Computed values

ordered Sn0.0625Ge0.5625Si0.375 (No. 160), neutral Ge vacancy (site 2 of 9), 48-atom host supercell, chemical potentials taken from the elemental phases by HSE (remark: doubtful: it includes the strain energy of another functional's geometry) → ΔE_f 3.46 eV
CuSnSb (No. 156), neutral Sn vacancy, 27-atom host supercell, chemical potentials taken from the elemental phases by optB88-vdW (remark: doubtful: it includes the strain energy of another functional's geometry) → ΔE_f 1.02 eV
Al3PAsSb (C222), neutral P-on-As antisite, 72-atom cell, from the pure elements by PBEsol+D3 (remark: doubtful: it includes the strain energy of another functional's geometry) → ΔE_f -0.13 eV
Ba2SrZn2Ga2 (R-3m), neutral Ba vacancy, 28-atom cell, from the pure elements by r2SCAN+rVV10 → ΔE_f 2.10 eV
TaNb5P6 (No. 5), neutral P vacancy (site 2 of 4), 36-atom host supercell, chemical potentials taken from the elemental phases by HSE (remark: doubtful: it includes the strain energy of another functional's geometry) → ΔE_f 4.71 eV
ScZrIrAg (F-43m), neutral Ag-on-Zr antisite, 32-atom cell, from the pure elements by optB88-vdW (remark: doubtful: it includes the strain energy of another functional's geometry) → ΔE_f 0.50 eV
Cd2HgZn3S6 (No. 156), neutral antisite Hg on the Zn sublattice (site 2 of 3), 36-atom host supercell, chemical potentials taken from the elemental phases by r2SCAN+D4 → ΔE_f 1.44 eV
NbWMo2Se8 (Imm2), neutral Se vacancy (site 1 of 4), 24-atom cell, from the pure elements by optB88-vdW (remark: doubtful: it includes the strain energy of another functional's geometry) → ΔE_f 2.29 eV
Cd4ZnS4Te (No. 44), neutral interstitial Cd, 30-atom host supercell, chemical potentials taken from the elemental phases by GGA-PBEsol → ΔE_f 2.24 eV
HfZr3S7Se (No. 156), neutral Zr vacancy (site 1 of 3), 36-atom host supercell, chemical potentials taken from the elemental phases by rev-vdW-DF2 → ΔE_f 7.16 eV
K3Ag3Sb2 (No. 166), neutral interstitial K, 32-atom host supercell, chemical potentials taken from the elemental phases by r²SCAN → ΔE_f 1.03 eV
Zr2RuZn3 (No. 166), neutral antisite Zr on the Ru sublattice, 24-atom host supercell, chemical potentials taken from the elemental phases by TM (remark: doubtful: it includes the strain energy of another functional's geometry) → ΔE_f 1.04 eV